r2SCAN+rVV10 gives monoclinic Cl4NbO4Re in C2 an E_form of -1.7 eV per atom.
r2SCAN+rVV10 predicts that Th2N2Te3 in Immm has a cell volume per atom of 26 A^3/atom.